Task: estimate the LAK on r2SCAN geometries result for an O vacancy holding one H (charge 0; as H on metal; the missing O was bonded to 2 Ga and 1 Zn; nearest metals Ga at 1.8 Å, Ga at 1.8 Å, Zn at 1.9 Å, Zn at 3.3 Å and Zn at 3.4 Å) in amorphous oxide of Ga and Zn in the atomic ratio 1:5 (remark: not checked against measurements; a learned potential made the glass; it may ionize in a larger cell; this form is never the stable one in HSE06).
Answer: standard deviation of the full EPR spectrum due to In, Ga and H hyperfine splittings 125.1 mT, root-mean-square width of the entire electron spin resonance spectrum arising from indium, gallium and hydrogen hyperfine interactions (neglecting the nucleus that broadens it most) 2.7 mT and spin participation ratio (as a fraction of a cell of about 150 atoms) 0.031

Q: What does r2SCAN give for an O vacancy holding one H (charge 0; as H on metal; the missing O was bonded to 1 In and 3 Zn; nearest metals Zn at 1.6 Å, In at 2.1 Å, Zn at 2.1 Å, Zn at 2.1 Å and Zn at 3.1 Å) in amorphous oxide of In and Zn in the atomic ratio 1:3 (remark: not checked against measurements; a learned potential made the glass; it may ionize in a larger cell; this form is never the stable one in HSE06)?
A: The standard deviation of the full EPR spectrum due to In, Ga and H hyperfine splittings is 92.4 mT, the root-mean-square width of the entire electron spin resonance spectrum arising from indium, gallium and hydrogen hyperfine interactions (neglecting the nucleus that broadens it most) is 4.8 mT and the spin participation ratio (as a fraction of a cell of about 150 atoms) is 0.094.

Q: What does r2SCAN give for an O vacancy holding one H (charge 0; as H on metal; the missing O was bonded to 1 In, 1 Ga and 2 Zn; nearest metals Ga at 2.0 Å, In at 2.1 Å, Zn at 2.1 Å, Ga at 2.9 Å and Zn at 3.3 Å) in InGaZnO4 (amorphous, quench rate = 3 K/ps) (remark: not checked against measurements; a learned potential made the glass; this form is never the stable one in HSE06)?
A: The standard deviation of the full EPR spectrum due to In, Ga and H hyperfine splittings is 86.3 mT, the root-mean-square width of the entire electron spin resonance spectrum arising from indium, gallium and hydrogen hyperfine interactions (neglecting the nucleus that broadens it most) is 50.2 mT and the spin participation ratio (as a fraction of a cell of about 170 atoms) is 0.047.

Task: estimate the HSE06 on r2SCAN geometries result for an O vacancy (charge +1) in am-Ga2O3 (remark: not checked against measurements; a learned potential made the glass; such forms are almost never the stable ones; some sites may ionize in a larger cell; some sites aren't minima in HSE06).
Answer: standard deviation of the full EPR spectrum due to In, Ga and H hyperfine coupling, averaged over 36 sites 110.8 mT, SD of the complete ESR hyperfine pattern from In, Ga and H (minimum of 36 sites) 50.9 mT, σ of the entire EPR pattern (In, Ga and H hfs), max of 36 sites 216.7 mT and 1σ scatter over 36 sites in the square root of the second central moment of the full ESR spectrum from In, Ga and H hyperfine splittings 40.2 mT

Q: What does LAK on r2SCAN geometries give for an O vacancy holding one H (charge 0; as H on metal; the missing O was bonded to 2 In and 1 Zn; nearest metals Zn at 2.0 Å, In at 2.1 Å, In at 2.6 Å, Zn at 2.8 Å and Zn at 3.0 Å) in amorphous oxide of In and Zn in the atomic ratio 1:5 (remark: not checked against measurements; a learned potential made the glass; it may ionize in a larger cell; this form is never the stable one in HSE06)?
A: The standard deviation of the full EPR spectrum due to In, Ga and H hyperfine splittings is 251.0 mT, the root-mean-square width of the entire electron spin resonance spectrum arising from indium, gallium and hydrogen hyperfine interactions (neglecting the nucleus that broadens it most) is 9.3 mT and the spin participation ratio (as a fraction of a cell of about 150 atoms) is 0.061.

Task: estimate the LAK on r2SCAN geometries result for an O vacancy with one H 2.9 Å away (charge 0; as H on metal; the missing O was bonded to 2 In, 1 Ga and 1 Zn; the metals nearest to the vacant site are Ga at 1.6 Å, In at 2.2 Å, In at 2.3 Å, Zn at 2.4 Å and Ga at 3.2 Å) in a-InGaZnO (In:Ga:Zn = 3:1:1) (remark: not checked against measurements; a learned potential made the glass; the structure isn't a minimum in HSE06; it may ionize in a larger cell; this form is never the stable one in HSE06).
Answer: standard deviation of the full EPR spectrum due to In, Ga and H hyperfine splittings 106.2 mT, root-mean-square width of the entire electron spin resonance spectrum arising from indium, gallium and hydrogen hyperfine interactions (neglecting the nucleus that broadens it most) 9.1 mT and spin participation ratio (as a fraction of a cell of about 170 atoms) 0.032

Task: estimate the r2SCAN result for an O vacancy holding one H (charge 0; as H on metal; the missing O was bonded to 2 Ga and 2 Zn; nearest metals Zn at 1.9 Å, Ga at 2.0 Å, Zn at 2.4 Å, Ga at 2.4 Å and Zn at 3.4 Å) in amorphous oxide of Ga and Zn in the atomic ratio 2:1 (remark: not checked against measurements; a learned potential made the glass; it may ionize in a larger cell; this form is never the stable one in HSE06).
Answer: standard deviation of the full EPR spectrum due to In, Ga and H hyperfine splittings 114.7 mT, root-mean-square width of the entire electron spin resonance spectrum arising from indium, gallium and hydrogen hyperfine interactions (neglecting the nucleus that broadens it most) 11.2 mT and spin participation ratio (as a fraction of a cell of about 170 atoms) 0.038

Q: What does r2SCAN give for an O vacancy holding one H (charge 0; as H on metal; the missing O was bonded to 4 Ga; nearest metals Ga at 1.7 Å, Ga at 2.0 Å, Ga at 2.1 Å, Ga at 2.1 Å and Ga at 3.3 Å) in amorphous oxide of In and Ga in the atomic ratio 1:2 (remark: not checked against measurements; a learned potential made the glass; this form is never the stable one in HSE06)?
A: The standard deviation of the full EPR spectrum due to In, Ga and H hyperfine splittings is 72.3 mT, the root-mean-square width of the entire electron spin resonance spectrum arising from indium, gallium and hydrogen hyperfine interactions (neglecting the nucleus that broadens it most) is 37.2 mT and the spin participation ratio (as a fraction of a cell of about 180 atoms) is 0.042.